Simulation summary

We ran PW91 on FeCo2Pd [P4mm, #99] (+2.4% biaxial strain in the (110) plane) and found that its total magnetic moment per atom is 1.65 μB per atom.
When SrMgNi4O8 [I-4m2] (spins alternating (100) planes) is calculated with DFT (PBEsol), the total magnetic moment per atom is 0.00 μB per atom.
When CdMn4S5 [R-3m] (+1.5% biaxial strain in the (0001) plane, other dimensions held) is calculated with DFT (PBEsol), the total magnetic moment per atom is 1.73 μB per atom.
When FeVO3 [R3c, #161] (-3% biaxial strain in the (0001) plane) is calculated with DFT (r2SCAN), the total magnetic moment per atom is 1.12 μB per atom. In experiments on unstrained FeVO3 (phase not stated), the saturation moment per atom is 0.03 μB (4.2 K, at 11 kG, weak net moment, vibrating coil magnetometer).
We ran PBE+U on Ni2GaPO6 [Cmcm, #63] and found that its total magnetic moment per atom is 0.00 μB per atom.
When a sheet of VOCl (+1% biaxial strain in its plane) is calculated with vdW-DF-C09, the total magnetic moment per atom is 0.67 μB per atom.
When CrMnP2S6 [C2, #5] (+0.5% biaxial strain in the (001) plane) is calculated with rev-vdW-DF2, the total magnetic moment per atom is 0.70 μB per atom.
We ran PBE+U on Rb2CuNiF6 [Fm-3m, #225] and found that its total magnetic moment per atom is 0.10 μB per atom.
We ran DFT (r2SCAN) on Mn6AgNi [P4/mmm, #123] (remark: doubtful) and found that its total magnetic moment per atom is 1.66 μB per atom.
We ran DFT (r2SCAN) on CsMnVF6 [Imma, #74] and found that its total magnetic moment per atom is 0.00 μB per atom.
When CuGaF4 [R-3m, #166] is calculated with r2SCAN+rVV10, the total magnetic moment per atom is 0.02 μB per atom.
We ran DFT (PBEsol) on Ba2TiVS6 [P-3m1, #164] (+1% biaxial strain in the (0001) plane) and found that its total magnetic moment per atom is 0.02 μB per atom.